CoSi (space group P2$_{1}$3), freestanding 0.76 nm thick membrane with (111) surface orientation, made, asymmetric 12-layer slab, Co-terminated top cut 0.71 Å above the underlying Si layer, ordered H adlayer of 3 atoms nm⁻² on top by DFT-r2SCAN (remark: magnetic here, unlike the bulk, perhaps spuriously) → relaxed interlayer spacing d_1,2 (layers numbered from the top) 0.498 Å, relaxed interlayer spacing d_2,3 (layers numbered from the top) 0.761 Å, relaxed interlayer spacing d_3,4 (layers numbered from the top) 0.882 Å
amorphous ternary oxide containing gallium and zinc in a mole ratio of 5 to 1, Ga atom (bonded to 4 O; 3.36 Å from the defect) at interstitial H (charge +1; as a hydroxyl; nearest metals Ga at 2.4 Å, Ga at 2.4 Å, Ga at 2.5 Å, Ga at 2.9 Å and Zn at 3.1 Å) by DFT-r2SCAN (remark: such values missed their lab check; a learned potential made the glass) → quadrupole interaction constant C_Q of the ⁷¹Ga nucleus 26.7 MHz, asymmetry η$_{Q}$ of the quadrupole coupling tensor 0.28
amorphous ternary oxide containing indium and zinc in a mole ratio of 5 to 1, Zn atom (bonded to 4 O at 1.92 to 2.22 Å), defect-free, melt-quenched sample 5 by LAK on r²SCAN geometries (remark: such values missed their lab check; a learned potential made the glass) → C_Q (e²qQ/h) of ⁶⁷Zn 28.2 MHz
a-In–Ga–Zn–O with cation ratio In:Ga:Zn = 2:3:1, O atom (bonded to 2 In and 2 Ga; 2.70 Å from the defect) at an O vacancy with one H 2.6 Å away (charge -1; as H on metal; the missing O was bonded to 3 In; the metals nearest to the vacant site are In at 1.5 Å, In at 2.0 Å, In at 2.3 Å, Ga at 3.1 Å and Zn at 3.2 Å) by DFT-r2SCAN (remark: not checked against measurements; a learned potential made the glass; metals trap two of the electrons, and in HSE06 such forms are almost never as stable as charge +1; without the cell's charged background, about 0.2 eV higher per unit of positive charge; with the core hole its sign may differ) → initial-state O 1s binding energy relative to the average for oxygen in the defect-free film 0.35 eV, initial-state O 1s core-level binding energy shift relative to the same atom in the defect-free structure -0.24 eV
an O vacancy with added N near the interface of Al2O3 on Al0.25Ga0.75N(0001), 1.1 Å into the amorphous Al2O3 from interface 2, the N face, (000-1), of Al0.25Ga0.75N against Al2O3 by DFT-HSE06 (remark: one site in one model; the defect moves or rebonds away from this site; not checked against measurements) → passivation energy referenced to molecular N$_{2}$ (negative = exothermic, E$_{F}$ at mid-gap of Al$_{0.25}$Ga$_{0.75}$N) -1.09 eV, reaction energy of passivation by NH$_{3}$ with 3/2 H$_{2}$ released (negative if exothermic), E$_{F}$ at mid-gap of Al$_{0.25}$Ga$_{0.75}$N 0.02 eV
amorphous SiO$_{2}$ terminated with 2.1 OSiMe3 and 2.1 OH per nm², C atom (in C5H8O2; bonded to O and 2 C, and to C of the surface) of reacted acetylacetone (enol) (turned into C6H11O2 (with CH3 from the slab, on Si)), surface coverage 0.69 nm⁻² by r²SCAN ΔSCF on r²SCAN+rVV10 geometries (remark: its lab check passed, but had no case like this; one small patch, and a learned potential made the glass; the surface is metastable, as it has a lower form; other products may be lower) → C 1s core ionization energy (relative to the vacuum level of the surface with no adsorbate, calibrated using one experimental peak) 291.48 eV
near-interface Si dangling bond backed by three Si, Al$_{2}$O$_{3}$ on Si(001), 0.5 Å into the Si from interface 2, the lower (001) face of Si against Al2O3, total charge 0, reaction: among the atoms of Si• + HCl, a step that breaks O-H by RPBE (remark: one path at one site in one model; the start was held apart, and is no minimum; the start differs between HSE06 and r2SCAN; not checked against measurements) → ΔE$_{IS}$ vs. DB⁰ + HCl(g) 0.83 eV
clean Cu(111), Ge atom (bonded to 4 N) of intact adsorbed Ge(NMe2)4, surface coverage 1.14 nm⁻² by RPBE ΔSCF on r²SCAN+rVV10 geometries (remark: not checked against measurements; a 3p hole stands in for the 3d one; the hole is probably overscreened in this small cell) → core-level Ge 3d5/2 binding-energy shift (relative to Ge bonded to 4 N in gaseous Ge(NMe2)4, after adding the adsorbate-free surface's work function) 0.57 eV